DFT results

Calculations on the (110) surface of HfTiMnRh [P4mm] (10.9 Å film) with DFT (PBEsol) yield a near-Fermi-level density of states (DOS, window half-width ≈ 0.2 eV) of 0.780 states/eV per atom, a spin polarisation near the Fermi level of -45.92 % and a maximum local spin moment of 1.885 μB.
Calculations on the (100) surface of HfNbAg [P4/nmm] (5.1 Å film) with HSE06 hybrid DFT yield a near-Fermi-level density of states (DOS, window half-width ≈ 0.2 eV) of 0.687 states/eV per atom.
With HSE06 hybrid DFT, we obtain for the (110) surface of HfFeRhAl [F-43m] (8.6 Å film) a near-Fermi-level density of states (DOS, window half-width ≈ 0.2 eV) of 0.278 states/eV per atom, a spin polarisation near the Fermi level of 26.01 % and a maximum local spin moment of 2.575 μB.
With r²SCAN+SOC, we obtain for Au$_{2}$SnSb [R$\bar{3}$m] a near-Fermi-level density of states (DOS, window half-width ≈ 0.2 eV) of 0.461 states/eV per atom and a ⟨v$_{F}$⟩ of 9.870 10⁵ m/s.
With r²SCAN+rVV10, we obtain for ordered LaTe$_{0.75}$S$_{0.25}$ [R$\bar{3}$m] a near-Fermi-level density of states (DOS, window half-width ≈ 0.2 eV) of 0.591 states/eV per atom.
With DFT (PBEsol), we obtain for SrNiAgGe (100) [P4/nmm] (thickness t = 4.0 Å) a near-Fermi-level density of states (DOS, window half-width ≈ 0.2 eV) of 0.924 states/eV per atom.
With DFT (PBEsol), we obtain for orthorhombic YVO$_{3}$ (001) (thickness t = 7.8 Å) a near-Fermi-level density of states (DOS, window half-width ≈ 0.2 eV) of 0.417 states/eV per atom, a spin polarisation near the Fermi level of 99.78 % and a maximum local spin moment of 1.548 μB.
With DFT (PBEsol), we obtain for a (100) film of SrFeCoSi2 (about 12 Å thick) a near-Fermi-level density of states (DOS, window half-width ≈ 0.2 eV) of 0.652 states/eV per atom, a spin polarisation near the Fermi level of -9.27 % and a maximum local spin moment of 1.782 μB.